At the DFT-LDA level, a Pb-for-Li substitution in B1 LiCl (1 in 16) shows a total magnetic moment per cell of 1 μ_B and a max. atomic spin moment m$_{s}$ of 0.194 μ_B.
At the DFT (PBE) level, a neutral Hf monovacancy in t-HfO$_{2}$ (24-atom cell) shows a total magnetic moment per cell of 4 μ_B and a max. atomic spin moment m$_{s}$ of 0.568 μ_B.
According to r2SCAN meta-GGA, an Ag-for-Hg substitution in HgMnO$_{3}$ (mercury manganese oxide) (Pm-3m) (25% Ag) has a total magnetic moment per cell of 12.35 μ_B and a max. atomic spin moment m$_{s}$ of 2.354 μ_B.
According to PBE+D3(BJ), a neutral Sb vacancy (next to 1 Ga and 3 In) in InGa2Sb3 (P3m1) (24-atom cell) (remark: doubtful: the moment doesn't fit the electron count, so bands are partly filled on this k-mesh) has a total magnetic moment per cell of 0.610 μ_B and a max. atomic spin moment m$_{s}$ of 0.053 μ_B.
At the DFT (PBEsol) level, a Mn-for-Ag substitution in sylvanite AuAgTe$_{4}$ (1 in 4) (remark: doubtful: the moment doesn't fit the electron count, so bands are partly filled on this k-mesh) shows a total magnetic moment per cell of 2.878 μ_B and a max. atomic spin moment m$_{s}$ of 2.768 μ_B.
According to r2SCAN meta-GGA, a Fe-for-Ru substitution in CaLa$_{2}$RuO$_{6}$ (calcium lanthanum ruthenium oxide) (R-3) (1 in 4) has a total magnetic moment per cell of 8.001 μ_B and a max. atomic spin moment m$_{s}$ of 1.834 μ_B.
At the DFT (PBE) level, an Al-for-Zn substitution in CdZnTe$_{2}$ (cadmium zinc telluride) (P3m1) (1 in 9) (remark: doubtful) shows a total magnetic moment per cell of 0.231 μ_B and a max. atomic spin moment m$_{s}$ of 0.023 μ_B.
According to DFT (PBEsol), a neutral N monovacancy (next to 1 Al and 3 Sc) in Sc$_{2}$InAlN$_{4}$ (scandium indium aluminum nitride) (P3m1) (32-atom cell) (remark: doubtful) has a total magnetic moment per cell of 0.333 μ_B and a max. atomic spin moment m$_{s}$ of 0.047 μ_B.
At the DFT (PBEsol) level, a F-for-S substitution in Hf$_{2}$N$_{2}$S (P6$_{3}$/mmc) (1 in 6) (remark: doubtful) shows a total magnetic moment per cell of 0.178 μ_B and a max. atomic spin moment m$_{s}$ of 0.022 μ_B.
According to optB88-vdW, neutral Li at an interstitial site in BaSrTi$_{2}$O$_{6}$ (barium strontium titanium oxide) (P4mm) (30-atom cell) (remark: doubtful) has a total magnetic moment per cell of 0.213 μ_B and a max. atomic spin moment m$_{s}$ of 0.035 μ_B.
At the DFT (PBE) level, a W-for-Ta substitution in Pb$_{2}$AlTaO$_{6}$ (lead aluminum tantalum oxide) (P4/mmm) (1 in 4) (remark: doubtful: the moment doesn't fit the electron count, so bands are partly filled on this k-mesh) shows a total magnetic moment per cell of 0.777 μ_B and a max. atomic spin moment m$_{s}$ of 0.415 μ_B.
According to PBE+D3(BJ), a neutral Mo monovacancy in 2H-MoS$_{2}$ (P6$_{3}$/mmc) (under +2% of biaxial strain in the (0001) plane, 24-atom cell) (remark: doubtful: the moment doesn't fit the electron count, so bands are partly filled on this k-mesh) has a total magnetic moment per cell of 1.81 μ_B and a max. atomic spin moment m$_{s}$ of 0.258 μ_B.